Computed values

Q: What does DFT (r2SCAN) give for substitutional rhenium on the gallium site (Re(Ga)) in CuAu-I ordered In0.5Ga0.5As (net spin 1 μB at charge +1 and 0 μB at charge 0) (remark: one charge would lose its carrier to a band; such barriers missed their lab check, and real ones can be far lower)?
A: The electron capture barrier E_b (classical, CCD, initial charge state q = +1) is 0.02 eV, the Marcus activation energy for electron capture by the defect in charge state +1 is 0.02 eV, the ΔE_b for hole capture, q = 0 (classical, from potential energy curves along the configuration coordinate) is 0.26 eV and the Marcus hole-capture barrier, q = 0 is 0.23 eV.

Q: What does hybrid DFT (HSE06) give for the magnesium–nitrogen complex (Mg(Zn)–N(O)) in InGaZnO4 [#10] (with its cations ordered, on the O site with 2 Ga + 2 Zn neighbours at a mean 1.99 Å, net spin 2 μB at charge +3 and 1 μB at charge +2, in a metastable form at charge +3) (remark: one charge is never the lowest (negative U); the pair isn't bound at some charges; from an extrapolated curve; such barriers missed their lab check, and real ones can be far lower)?
A: The electron capture barrier E_b (classical, CCD, initial charge state q = +3) is 0.08 eV.

Q: What does hybrid DFT (HSE06) give for Ru on In's site in bixbyite In2O3 [Ia-3] (on the In site with 6 O neighbours at a mean 2.18 Å, net spin 3 μB at charge +2 and 2 μB at charge +1) (remark: the host also self-traps holes; such barriers missed their lab check, and real ones can be far lower)?
A: The ΔE_b for hole capture, q = +1 (classical, from potential energy curves along the configuration coordinate) is 0.15 eV and the Marcus hole-capture barrier, q = +1 is 0.13 eV.

Task: estimate the hybrid DFT (HSE06) result for Si on Al's site next to interstitial H in α-Al2O3 [R-3c] (net spin 0 μB at charge +2 and 1 μB at charge +1) (remark: it has rearranged away from the named sites; one charge is never the lowest (negative U); the pair isn't bound at some charges; one vibration describes it poorly; from an extrapolated curve; such barriers missed their lab check, and real ones can be far lower).
Answer: electron capture barrier E_b (classical, CCD, initial charge state q = +2) 0.42 eV and Marcus activation energy for electron capture by the defect in charge state +2 0.23 eV

Task: estimate the DD-r2SCAN result for the scandium–vacancy complex (Sc(Hf)–V(O)) in baddeleyite-type HfO2 (on the O site with 3 Hf neighbours at a mean 2.08 Å, net spin 0 μB at charge +1 and 1 μB at charge 0, in a metastable form at charge 0) (remark: such barriers missed their lab check, and real ones can be far lower).
Answer: electron capture barrier E_b (classical, CCD, initial charge state q = +1) 0.14 eV and Marcus activation energy for electron capture by the defect in charge state +1 0.11 eV

Task: estimate the DFT (r2SCAN) result for the platinum–carbon complex (Pt(Si)–C(i)) in diamond cubic Si [#227] (net spin 0 μB at charge 0 and 1 μB at charge -1, in a metastable form at charge 0) (remark: the same atoms are lower as another defect; a lower electronic state was found; the carrier changes its orbital on the way; from an extrapolated curve; such barriers missed their lab check, and real ones can be far lower).
Answer: electron capture barrier E_b (classical, CCD, initial charge state q = 0) 0.00 eV

Task: estimate the DFT (r2SCAN) result for substitutional copper on the zirconium site (Cu(Zr)) in m-ZrO2 (net spin 1 μB at charge -2 and 0 μB at charge -3) (remark: such barriers missed their lab check, and real ones can be far lower).
Answer: electron capture barrier E_b (classical, CCD, initial charge state q = -2) 0.00 eV and Marcus activation energy for electron capture by the defect in charge state -2 0.00 eV

Q: What does DD-r2SCAN give for the aluminum–zirconium complex (Al(Si)–Zr(Si)) in alpha-quartz SiO2 (net spin 2 μB at charge +1 and 1 μB at charge 0, in a metastable form at charge +1) (remark: the same atoms are lower as another defect; a real capture probably passes through an excited state; from an extrapolated curve; such barriers missed their lab check, and real ones can be far lower)?
A: The ΔE_b for hole capture, q = 0 (classical, from potential energy curves along the configuration coordinate) is 0.01 eV.

Q: What does DFT (r2SCAN) give for substitutional gold on the titanium site (Au(Ti)) in rutile (TiO2) (net spin 0 μB at charge -1 and 1 μB at charge -2) (remark: depends on the cell's size; a lower state was found; such barriers missed their lab check, and real ones can be far lower)?
A: The electron capture barrier E_b (classical, CCD, initial charge state q = -1) is 0.01 eV and the Marcus activation energy for electron capture by the defect in charge state -1 is 0.01 eV.

Q: What does DD-r2SCAN give for the vacancy–oxygen complex (V(Ge)–O(i)) in zincblende Si0.5Ge0.5 [#216] (an ordered alloy, net spin 0 μB at charge 0 and 1 μB at charge -1, in a metastable form at charge -1) (remark: from an extrapolated curve; such barriers missed their lab check, and real ones can be far lower)?
A: The electron capture barrier E_b (classical, CCD, initial charge state q = 0) is 0.25 eV and the ΔE_b for hole capture, q = -1 (classical, from potential energy curves along the configuration coordinate) is 0.94 eV.

Q: What does DD-r2SCAN give for Ta on Hf's site next to interstitial H in HfZrO4 [Pc] (net spin 1 μB at charge +1 and 0 μB at charge 0, in a metastable form at charge +1) (remark: one charge is never the lowest (negative U); a lower electronic state was found; one vibration describes it poorly; the host also self-traps holes; such barriers missed their lab check, and real ones can be far lower)?
A: The ΔE_b for hole capture, q = 0 (classical, from potential energy curves along the configuration coordinate) is 0.33 eV and the Marcus hole-capture barrier, q = 0 is 0.03 eV.

Q: What does DFT (r2SCAN) give for Pt on In's site in zinc-blende InP [F-43m] (net spin 2 μB at charge +1 and 3 μB at charge 0) (remark: the spin is unsure; such barriers missed their lab check, and real ones can be far lower)?
A: The electron capture barrier E_b (classical, CCD, initial charge state q = +1) is 0.84 eV, the Marcus activation energy for electron capture by the defect in charge state +1 is 1.26 eV and the Marcus hole-capture barrier, q = 0 is 0.03 eV.

Q: What does DFT (r2SCAN) give for substitutional chlorine on the sulfur site (Cl(S)) in 2H-MoS2 [#194] (net spin 0 μB at charge +1 and 1 μB at charge 0) (remark: from an extrapolated curve; such barriers missed their lab check, and real ones can be far lower)?
A: The ΔE_b for hole capture, q = 0 (classical, from potential energy curves along the configuration coordinate) is 0.15 eV.

Task: estimate the DD-r2SCAN result for substitutional chromium on the tin site (Cr(Sn)) in rutile SnO2 (net spin 2 μB at charge +2 and 1 μB at charge +1) (remark: the spin is unsure; from an extrapolated curve; such barriers missed their lab check, and real ones can be far lower).
Answer: electron capture barrier E_b (classical, CCD, initial charge state q = +2) 0.66 eV

Q: What does DD-r2SCAN give for the aluminum–vacancy complex (Al(Si)–V(N)) in β-Si3N4 (on the N site with 3 Si neighbours at a mean 1.73 Å, net spin 1 μB at charge +1 and 0 μB at charge 0) (remark: one charge is never the lowest (negative U); from an extrapolated curve; such barriers missed their lab check, and real ones can be far lower)?
A: The ΔE_b for hole capture, q = 0 (classical, from potential energy curves along the configuration coordinate) is 0.02 eV and the Marcus hole-capture barrier, q = 0 is 0.03 eV.

Q: What does DFT (r2SCAN) give for N on O's site next to a vacancy of Ga in beta-Ga2O3 [C2/m] (on the Ga site with 4 O neighbours at a mean 1.84 Å and the O site with 3 Ga neighbours at a mean 1.87 Å, net spin 1 μB at charge -1 and 0 μB at charge -2, in a metastable form at charge -1) (remark: one charge is never the lowest (negative U); the host also self-traps holes; from an extrapolated curve; such barriers missed their lab check, and real ones can be far lower)?
A: The ΔE_b for hole capture, q = -2 (classical, from potential energy curves along the configuration coordinate) is 0.02 eV and the Marcus hole-capture barrier, q = -2 is 0.00 eV.